L12 Al3Sc(111) / CsCl-type RhAl(110) junction, bottom-up sequence, lattice matching 5:12 (surface cells), largest strain 1.5%, in-plane rotation of close-packed rows 19° per successive crystal by r2SCAN meta-GGA (remark: an idealized interface) => areal net Bader charge density of the lower Al3Sc slab 5.1 e/nm², net areal Bader charge of the upper RhAl layer -5.1 e/nm²